Computed values

1. CdIn2SnAs4 [I-42m], (110) surface: r2SCAN+rVV10 surface energy 0.7 J/m²
2. hexagonal VN (vanadium mononitride) [No. 194], (10-11) facet: DFT-r2SCAN workfunction 4.7 eV; vs measured: VN (Fm-3m): work function 3.56 eV